{"formula": "MgSrSi(1 0 0)", "sg": "Pnma", "case": "d_slab = 11.6 Å", "xc": "TASK", "ionisation energy [eV]": 4.07}
{"formula": "MgCdS2", "sg": "Pna21", "case": "(010) surface, 12.2 Å film", "xc": "EV93", "ionisation energy [eV]": 6.09}